Relaxed structures from a DFT study of Co on Ga's site at the threading edge (a-type) dislocation in GaN (P63mc)

They can include metastable forms and reference structures, such as a clean host or a free molecule. Learned potentials proposed many of the starting structures, and made any amorphous part.

The defect in the dipole's cell (CoGa339N340, charge -1, net moment 3 μB), relaxed in r2SCAN:
680
Lattice="27.1075 0 -0.0001 1.6682 27.6389 -0.0003 0 0 10.3674" pbc="T T T"
Ga 16.052 0.336 0.003
Ga 26.207 0.357 0
Ga 2.513 0.546 0.001
Ga 12.659 0.535 0.001
Ga 5.911 0.702 0.001
Ga 9.272 0.702 0.001
Ga 17.814 2.946 -0.001
Ga 0.716 3.093 -0.001
Ga 14.459 3.103 -0.001
Ga 4.136 3.292 0
Ga 11.055 3.31 -0.001
Ga 7.599 3.47 0.001
Ga 18.036 8.442 -0.001
Ga 21.159 8.383 -0.001
Ga 24.292 8.409 -0.001
Ga 27.402 8.522 0
Ga 14.951 8.58 -0.001
Ga 3.329 8.73 -0.001
Ga 19.64 11.192 -0.001
Ga 22.707 11.163 -0.001
Ga 25.765 11.251 -0.001
Ga 4.564 17.341 -0.001
Ga 7.642 17.411 0
Ga 10.723 17.377 0
Ga 12.325 20.113 0
Ga 6.066 20.155 0
Ga 9.202 20.174 0.001
Ga 7.612 22.914 -0.001
Ga 10.845 22.898 -0.001
Ga 19.331 25.185 0.009
Ga 5.932 25.594 -0.001
Ga 9.249 25.639 0
Ga 12.562 25.574 -0.001
Ga 21.269 19.422 0.108
Co 20.433 22.458 0.077
N 21.16 8.387 1.948
N 24.294 8.413 1.948
N 18.034 8.45 1.949
N 27.406 8.532 1.947
N 14.944 8.595 1.947
N 3.334 8.749 1.939
N 11.93 8.81 1.937
N 6.159 9.157 1.892
N 9.115 9.197 1.887
N 19.644 11.203 1.94
N 22.706 11.171 1.939
N 16.613 11.347 1.941
N 25.759 11.262 1.939
N 1.655 11.472 1.939
N 13.622 11.554 1.939
N 4.586 11.784 1.925
N 10.689 11.832 1.923
N 7.633 11.929 1.919
N 21.185 13.947 1.928
N 24.215 13.982 1.929
N 18.181 14.093 1.933
N 27.201 14.197 1.935
N 15.201 14.312 1.938
N 3.058 14.471 1.935
N 12.225 14.533 1.935
N 6.097 14.633 1.933
N 9.179 14.652 1.933
N 22.704 16.672 1.907
N 19.725 16.811 1.921
N 25.662 16.901 1.926
N 16.768 17.069 1.936
N 1.518 17.184 1.936
N 13.773 17.265 1.939
N 4.557 17.353 1.939
N 7.64 17.42 1.94
N 10.726 17.389 1.94
N 21.297 19.545 1.935
N 24.091 19.561 1.893
N 18.406 19.81 1.927
N 27.006 19.889 1.931
N 15.396 19.992 1.938
N 2.955 20.063 1.941
N 12.319 20.119 1.944
N 6.068 20.157 1.945
N 9.2 20.176 1.946
N 20.553 22.437 1.933
N 24.944 22.478 1.941
N 28.229 22.693 1.947
N 19.443 0.158 1.969
N 22.796 0.159 1.969
N 16.043 0.322 1.968
N 26.209 0.323 1.964
N 2.513 0.513 1.964
N 12.653 0.511 1.966
N 5.91 0.682 1.97
N 9.268 0.684 1.97
N 17.815 2.929 1.965
N 21.128 2.877 1.963
N 24.448 2.919 1.963
N 0.717 3.063 1.963
N 14.453 3.083 1.965
N 4.136 3.26 1.968
N 11.051 3.281 1.969
N 7.597 3.462 1.982
N 19.517 5.632 1.958
N 22.768 5.62 1.958
N 16.253 5.722 1.96
N 26.041 5.689 1.959
N 2.262 5.845 1.963
N 12.94 5.89 1.964
N 5.68 6.117 1.975
N 9.528 6.163 1.974
N 17.317 22.619 1.955
N 4.373 22.834 1.951
N 14.07 22.794 1.953
N 7.611 22.904 1.954
N 10.84 22.89 1.954
N 22.791 24.997 1.981
N 19.289 25.206 1.976
N 26.278 25.22 1.964
N 2.578 25.422 1.959
N 15.9 25.39 1.961
N 5.932 25.572 1.96
N 9.245 25.623 1.962
N 12.555 25.558 1.961
Ga 18.941 21.613 2.54
Ga 19.463 2.007 2.592
Ga 22.789 2.01 2.592
Ga 16.101 2.154 2.594
Ga 26.164 2.158 2.593
Ga 2.464 2.347 2.596
Ga 12.715 2.348 2.596
Ga 5.896 2.536 2.599
Ga 9.298 2.54 2.599
Ga 21.138 4.718 2.592
Ga 17.865 4.771 2.592
Ga 24.416 4.76 2.592
Ga 0.632 4.895 2.593
Ga 14.556 4.915 2.593
Ga 4.025 5.09 2.599
Ga 11.174 5.117 2.598
Ga 7.59 5.322 2.636
Ga 19.577 7.472 2.593
Ga 22.734 7.46 2.593
Ga 25.889 7.526 2.594
Ga 16.439 7.56 2.594
Ga 1.903 7.666 2.595
Ga 13.344 7.71 2.594
Ga 4.931 7.877 2.596
Ga 10.342 7.918 2.594
Ga 21.167 10.222 2.592
Ga 24.258 10.247 2.592
Ga 18.087 10.288 2.593
Ga 15.05 10.438 2.592
Ga 27.324 10.368 2.593
Ga 3.226 10.587 2.59
Ga 12.058 10.649 2.589
Ga 6.144 10.949 2.59
Ga 9.141 10.981 2.588
Ga 19.646 13.032 2.588
Ga 22.708 12.997 2.587
Ga 25.763 13.09 2.589
Ga 16.63 13.187 2.588
Ga 1.655 13.31 2.589
Ga 13.646 13.398 2.588
Ga 4.619 13.597 2.591
Ga 10.675 13.641 2.591
Ga 7.643 13.726 2.591
Ga 21.179 15.763 2.578
Ga 24.234 15.796 2.581
Ga 18.18 15.928 2.58
Ga 27.22 16.029 2.586
Ga 15.214 16.159 2.587
Ga 3.082 16.298 2.59
Ga 12.22 16.36 2.59
Ga 6.114 16.451 2.592
Ga 9.177 16.47 2.592
Ga 22.67 18.473 2.554
Ga 19.789 18.658 2.558
Ga 25.636 18.717 2.584
Ga 16.853 18.919 2.583
Ga 1.476 19.019 2.588
Ga 13.828 19.102 2.588
Ga 4.534 19.182 2.59
Ga 7.639 19.247 2.591
Ga 10.748 19.219 2.591
Ga 26.684 21.7 2.581
Ga 15.655 21.818 2.575
Ga 2.788 21.887 2.584
Ga 12.434 21.95 2.586
Ga 6.01 21.987 2.588
Ga 9.224 22.008 2.589
Ga 20.961 24.161 2.565
Ga 24.596 24.289 2.588
Ga 17.552 24.439 2.575
Ga 28.035 24.512 2.586
Ga 14.193 24.625 2.585
Ga 4.289 24.664 2.588
Ga 7.6 24.739 2.589
Ga 10.888 24.726 2.589
Ga 22.777 26.875 2.588
Ga 19.372 27.026 2.588
Ga 26.204 27.055 2.589
Ga 15.979 27.22 2.59
Ga 2.515 27.251 2.591
Ga 5.91 27.412 2.592
Ga 12.599 27.398 2.592
Ga 9.258 27.467 2.593
Ga 7.649 8.443 2.718
Ga 23.677 21.234 2.671
N 19.58 7.472 4.541
N 22.734 7.461 4.541
N 25.884 7.526 4.539
N 16.447 7.555 4.539
N 1.888 7.659 4.534
N 13.366 7.697 4.533
N 4.901 7.854 4.525
N 10.38 7.89 4.522
N 7.654 8.152 4.512
N 21.166 10.211 4.534
N 24.263 10.236 4.534
N 18.082 10.273 4.534
N 15.044 10.417 4.533
N 27.333 10.352 4.533
N 3.238 10.567 4.529
N 12.051 10.628 4.528
N 6.162 10.905 4.508
N 9.129 10.94 4.504
N 19.637 13.01 4.526
N 22.713 12.979 4.525
N 25.78 13.069 4.527
N 16.614 13.161 4.529
N 1.676 13.288 4.529
N 13.63 13.373 4.53
N 4.638 13.571 4.523
N 10.66 13.617 4.522
N 7.646 13.704 4.519
N 21.177 15.731 4.512
N 24.255 15.768 4.512
N 18.159 15.892 4.518
N 27.237 16.008 4.524
N 15.199 16.131 4.53
N 3.098 16.277 4.529
N 12.207 16.339 4.53
N 6.121 16.435 4.529
N 9.173 16.454 4.529
N 22.713 18.417 4.47
N 19.748 18.586 4.487
N 25.629 18.705 4.513
N 16.848 18.89 4.526
N 1.478 19.001 4.531
N 13.823 19.083 4.535
N 4.537 19.171 4.535
N 7.639 19.239 4.537
N 10.744 19.207 4.537
N 23.517 21.311 4.523
N 18.888 21.594 4.531
N 26.665 21.704 4.541
N 15.647 21.812 4.541
N 2.785 21.89 4.543
N 12.432 21.95 4.545
N 6.009 21.992 4.544
N 9.223 22.011 4.545
N 19.462 2.037 4.558
N 22.794 2.038 4.557
N 16.101 2.187 4.557
N 26.167 2.192 4.554
N 2.466 2.382 4.558
N 12.712 2.38 4.56
N 5.897 2.56 4.568
N 9.295 2.563 4.569
N 21.139 4.735 4.55
N 17.867 4.789 4.551
N 24.417 4.78 4.55
N 0.628 4.92 4.551
N 14.562 4.936 4.552
N 4.022 5.119 4.561
N 11.178 5.142 4.561
N 7.593 5.333 4.594
N 20.978 24.254 4.552
N 24.605 24.319 4.559
N 17.543 24.471 4.552
N 28.036 24.537 4.551
N 14.188 24.644 4.551
N 4.29 24.685 4.551
N 10.885 24.741 4.552
N 7.6 24.755 4.551
N 22.782 26.911 4.566
N 19.373 27.073 4.558
N 26.211 27.094 4.555
N 2.519 27.287 4.554
N 15.974 27.256 4.557
N 5.912 27.439 4.557
N 12.594 27.424 4.558
N 9.257 27.489 4.558
Ga 19.44 0.18 5.187
Ga 22.793 0.183 5.183
Ga 16.046 0.346 5.189
Ga 26.207 0.356 5.184
Ga 2.513 0.545 5.184
Ga 12.657 0.536 5.185
Ga 5.911 0.702 5.185
Ga 9.272 0.702 5.185
Ga 17.815 2.948 5.183
Ga 21.127 2.893 5.183
Ga 24.447 2.941 5.182
Ga 0.715 3.093 5.183
Ga 14.458 3.105 5.183
Ga 4.136 3.292 5.183
Ga 11.054 3.31 5.183
Ga 7.599 3.47 5.185
Ga 19.518 5.638 5.181
Ga 22.766 5.629 5.181
Ga 16.259 5.728 5.179
Ga 26.036 5.7 5.179
Ga 2.255 5.858 5.176
Ga 12.949 5.897 5.174
Ga 5.683 6.141 5.172
Ga 9.527 6.192 5.17
Ga 18.036 8.442 5.183
Ga 21.159 8.382 5.183
Ga 24.292 8.408 5.183
Ga 27.402 8.521 5.184
Ga 14.951 8.579 5.183
Ga 3.329 8.73 5.183
Ga 11.942 8.788 5.181
Ga 6.195 9.101 5.163
Ga 9.091 9.142 5.159
Ga 19.64 11.19 5.183
Ga 22.708 11.161 5.183
Ga 25.767 11.248 5.183
Ga 16.606 11.329 5.182
Ga 1.666 11.453 5.181
Ga 13.616 11.533 5.18
Ga 4.609 11.757 5.177
Ga 10.674 11.805 5.177
Ga 7.637 11.905 5.175
Ga 21.181 13.931 5.18
Ga 24.224 13.966 5.182
Ga 18.168 14.072 5.18
Ga 27.216 14.18 5.179
Ga 15.19 14.292 5.179
Ga 3.078 14.45 5.181
Ga 12.212 14.512 5.181
Ga 6.108 14.618 5.181
Ga 9.176 14.637 5.181
Ga 22.71 16.646 5.179
Ga 19.71 16.772 5.179
Ga 25.667 16.892 5.175
Ga 16.763 17.052 5.177
Ga 1.528 17.166 5.18
Ga 13.768 17.248 5.183
Ga 4.564 17.341 5.183
Ga 7.642 17.411 5.183
Ga 10.723 17.378 5.184
Ga 24.048 19.591 5.153
Ga 18.434 19.787 5.182
Ga 26.987 19.877 5.177
Ga 15.412 19.979 5.184
Ga 2.947 20.055 5.182
Ga 12.327 20.112 5.184
Ga 6.066 20.155 5.184
Ga 9.203 20.174 5.184
Ga 24.892 22.475 5.157
Ga 17.323 22.633 5.184
Ga 28.212 22.702 5.173
Ga 4.368 22.846 5.181
Ga 14.084 22.801 5.181
Ga 7.613 22.913 5.183
Ga 10.847 22.898 5.183
Ga 22.78 25.026 5.194
Ga 19.287 25.24 5.198
Ga 26.269 25.252 5.183
Ga 15.909 25.411 5.184
Ga 2.573 25.451 5.182
Ga 5.932 25.593 5.183
Ga 9.249 25.639 5.184
Ga 12.561 25.574 5.183
Ga 21.282 19.265 5.298
Ga 20.417 22.556 5.291
N 26.21 0.324 7.147
N 2.514 0.514 7.147
N 12.652 0.512 7.15
N 17.815 2.929 7.148
N 21.128 2.877 7.147
N 24.448 2.919 7.146
N 0.718 3.063 7.147
N 14.453 3.083 7.148
N 19.517 5.632 7.142
N 22.768 5.62 7.141
N 16.253 5.722 7.144
N 26.041 5.689 7.143
N 2.262 5.845 7.147
N 12.939 5.89 7.147
N 21.16 8.387 7.132
N 24.294 8.413 7.132
N 18.034 8.451 7.132
N 27.405 8.532 7.131
N 14.944 8.595 7.131
N 3.334 8.749 7.123
N 11.93 8.81 7.12
N 6.159 9.157 7.076
N 9.115 9.197 7.071
N 19.645 11.204 7.124
N 22.706 11.172 7.123
N 16.613 11.347 7.125
N 25.759 11.262 7.124
N 1.655 11.472 7.122
N 13.622 11.554 7.122
N 4.586 11.784 7.109
N 10.689 11.832 7.106
N 7.633 11.929 7.103
N 21.185 13.949 7.112
N 24.214 13.984 7.114
N 18.18 14.093 7.118
N 27.201 14.196 7.118
N 15.201 14.311 7.121
N 3.058 14.471 7.118
N 12.225 14.533 7.119
N 6.097 14.633 7.117
N 9.179 14.652 7.117
N 22.703 16.681 7.097
N 19.723 16.812 7.106
N 25.662 16.899 7.107
N 16.768 17.067 7.117
N 1.518 17.183 7.12
N 13.773 17.265 7.123
N 4.557 17.353 7.123
N 7.64 17.42 7.124
N 10.726 17.389 7.124
N 21.288 19.539 7.093
N 24.091 19.556 7.07
N 18.404 19.804 7.105
N 27.007 19.89 7.117
N 15.394 19.992 7.123
N 2.956 20.063 7.124
N 12.318 20.119 7.128
N 6.068 20.157 7.128
N 9.2 20.176 7.129
N 20.511 22.466 7.121
N 24.96 22.483 7.115
N 17.306 22.621 7.132
N 28.235 22.694 7.128
N 4.374 22.835 7.135
N 14.067 22.794 7.135
N 7.611 22.904 7.137
N 10.839 22.89 7.137
N 26.282 25.221 7.147
N 2.58 25.423 7.142
N 15.896 25.391 7.145
N 5.932 25.573 7.144
N 9.245 25.623 7.146
N 12.554 25.558 7.145
N 19.443 0.156 7.155
N 22.796 0.158 7.151
N 16.042 0.324 7.151
N 5.91 0.682 7.153
N 9.268 0.684 7.154
N 4.136 3.26 7.152
N 11.051 3.282 7.153
N 7.597 3.462 7.166
N 5.68 6.117 7.159
N 9.528 6.164 7.158
N 22.796 24.992 7.162
N 19.281 25.212 7.156
Ga 19.463 2.007 7.778
Ga 22.789 2.01 7.776
Ga 16.101 2.155 7.78
Ga 26.164 2.158 7.777
Ga 2.464 2.347 7.779
Ga 12.715 2.348 7.78
Ga 5.896 2.536 7.783
Ga 9.297 2.54 7.783
Ga 21.138 4.718 7.776
Ga 17.865 4.771 7.776
Ga 24.416 4.76 7.776
Ga 0.632 4.895 7.777
Ga 14.556 4.916 7.777
Ga 4.025 5.09 7.783
Ga 11.174 5.117 7.781
Ga 7.59 5.322 7.82
Ga 19.577 7.472 7.777
Ga 22.734 7.46 7.777
Ga 25.889 7.526 7.778
Ga 16.439 7.56 7.777
Ga 1.903 7.666 7.779
Ga 13.344 7.71 7.778
Ga 4.931 7.877 7.78
Ga 10.342 7.918 7.777
Ga 21.167 10.222 7.776
Ga 24.258 10.248 7.776
Ga 18.088 10.289 7.776
Ga 15.05 10.438 7.776
Ga 27.324 10.369 7.777
Ga 3.226 10.587 7.774
Ga 12.058 10.649 7.772
Ga 6.144 10.949 7.773
Ga 9.141 10.981 7.772
Ga 19.646 13.033 7.772
Ga 22.707 12.998 7.772
Ga 25.762 13.091 7.773
Ga 16.63 13.187 7.773
Ga 1.655 13.31 7.772
Ga 13.646 13.398 7.772
Ga 4.619 13.596 7.775
Ga 10.675 13.641 7.774
Ga 7.643 13.726 7.774
Ga 21.178 15.764 7.764
Ga 24.232 15.798 7.769
Ga 18.179 15.928 7.768
Ga 27.22 16.028 7.77
Ga 15.214 16.157 7.77
Ga 3.082 16.298 7.774
Ga 12.22 16.36 7.775
Ga 6.114 16.451 7.776
Ga 9.177 16.47 7.776
Ga 22.666 18.486 7.756
Ga 19.785 18.66 7.758
Ga 25.638 18.712 7.766
Ga 16.849 18.915 7.767
Ga 1.477 19.019 7.772
Ga 13.827 19.101 7.773
Ga 4.535 19.182 7.774
Ga 7.639 19.247 7.775
Ga 10.748 19.219 7.775
Ga 18.908 21.599 7.76
Ga 26.697 21.702 7.767
Ga 15.648 21.818 7.769
Ga 2.791 21.887 7.768
Ga 12.432 21.95 7.771
Ga 6.011 21.987 7.771
Ga 9.224 22.008 7.772
Ga 20.961 24.178 7.811
Ga 24.603 24.289 7.777
Ga 17.545 24.44 7.769
Ga 28.038 24.513 7.77
Ga 14.19 24.625 7.771
Ga 4.29 24.665 7.771
Ga 7.6 24.739 7.773
Ga 10.887 24.726 7.773
Ga 22.779 26.874 7.779
Ga 19.37 27.027 7.787
Ga 26.206 27.056 7.774
Ga 15.978 27.221 7.777
Ga 2.516 27.252 7.775
Ga 5.91 27.412 7.776
Ga 12.598 27.399 7.776
Ga 9.258 27.467 7.776
Ga 7.649 8.443 7.901
Ga 23.738 21.227 7.867
N 19.461 2.036 9.742
N 22.796 2.042 9.741
N 16.101 2.183 9.742
N 26.168 2.193 9.738
N 2.466 2.383 9.742
N 12.712 2.38 9.744
N 21.139 4.735 9.734
N 17.867 4.788 9.735
N 24.417 4.781 9.734
N 0.629 4.92 9.735
N 14.562 4.935 9.736
N 4.022 5.119 9.745
N 11.178 5.141 9.745
N 19.58 7.472 9.725
N 22.734 7.462 9.724
N 25.884 7.527 9.723
N 16.448 7.555 9.723
N 1.888 7.66 9.718
N 13.366 7.697 9.717
N 4.901 7.855 9.708
N 10.38 7.89 9.705
N 7.654 8.152 9.695
N 21.167 10.212 9.718
N 24.262 10.238 9.718
N 18.083 10.274 9.718
N 15.045 10.417 9.717
N 27.332 10.354 9.717
N 3.238 10.567 9.713
N 12.051 10.627 9.712
N 6.161 10.905 9.691
N 9.129 10.94 9.688
N 19.638 13.012 9.71
N 22.712 12.982 9.709
N 25.776 13.074 9.711
N 16.616 13.163 9.713
N 1.675 13.287 9.713
N 13.629 13.371 9.714
N 4.638 13.571 9.707
N 10.66 13.616 9.706
N 7.646 13.704 9.702
N 21.176 15.736 9.694
N 24.243 15.782 9.699
N 18.166 15.9 9.705
N 27.236 16.006 9.708
N 15.197 16.126 9.713
N 3.097 16.277 9.713
N 12.206 16.338 9.714
N 6.121 16.434 9.713
N 9.173 16.453 9.713
N 22.68 18.457 9.67
N 19.76 18.608 9.683
N 25.632 18.699 9.694
N 16.832 18.874 9.708
N 1.479 19 9.715
N 13.817 19.082 9.718
N 4.537 19.171 9.719
N 7.638 19.239 9.72
N 10.742 19.207 9.72
N 23.562 21.302 9.702
N 18.824 21.556 9.702
N 26.675 21.706 9.727
N 15.634 21.814 9.729
N 2.789 21.89 9.727
N 6.01 21.992 9.728
N 9.221 22.011 9.729
N 12.427 21.951 9.729
N 24.611 24.322 9.744
N 17.544 24.469 9.738
N 28.039 24.538 9.735
N 14.187 24.645 9.736
N 4.29 24.686 9.735
N 10.884 24.742 9.735
N 7.6 24.756 9.735
N 26.213 27.096 9.739
N 2.52 27.288 9.738
N 15.974 27.254 9.741
N 5.913 27.44 9.741
N 12.593 27.425 9.742
N 9.257 27.49 9.742
N 5.897 2.561 9.752
N 9.295 2.564 9.753
N 7.593 5.333 9.778
N 21.006 24.288 9.752
N 22.793 26.924 9.75
N 19.371 27.06 9.751
Ga 6.195 9.101 10.347
Ga 9.091 9.141 10.343
Ga 24.056 19.584 10.342
Ga 24.901 22.481 10.349
Ga 19.438 0.173 10.365
Ga 22.794 0.186 10.366
Ga 21.127 2.892 10.366
Ga 24.448 2.943 10.366
Ga 19.518 5.638 10.365
Ga 22.766 5.629 10.365
Ga 16.259 5.728 10.363
Ga 26.036 5.702 10.363
Ga 2.255 5.859 10.36
Ga 12.95 5.897 10.358
Ga 5.683 6.141 10.356
Ga 9.527 6.191 10.354
Ga 11.942 8.787 10.365
Ga 16.607 11.33 10.366
Ga 1.666 11.453 10.365
Ga 13.615 11.532 10.364
Ga 4.609 11.757 10.361
Ga 10.674 11.805 10.36
Ga 7.637 11.905 10.359
Ga 21.181 13.938 10.364
Ga 24.219 13.975 10.364
Ga 18.171 14.078 10.363
Ga 27.216 14.179 10.364
Ga 15.189 14.289 10.363
Ga 3.077 14.45 10.364
Ga 12.212 14.512 10.365
Ga 6.108 14.618 10.365
Ga 9.175 14.637 10.365
Ga 22.694 16.678 10.357
Ga 19.721 16.796 10.36
Ga 25.666 16.891 10.36
Ga 16.76 17.046 10.363
Ga 1.527 17.165 10.364
Ga 13.768 17.247 10.365
Ga 18.411 19.786 10.36
Ga 26.987 19.877 10.359
Ga 15.408 19.981 10.364
Ga 2.948 20.055 10.366
Ga 17.344 22.624 10.365
Ga 28.217 22.703 10.359
Ga 4.369 22.846 10.365
Ga 14.081 22.801 10.365
Ga 22.76 25.024 10.366
Ga 26.269 25.254 10.366
Ga 15.917 25.406 10.365
Ga 2.574 25.452 10.366
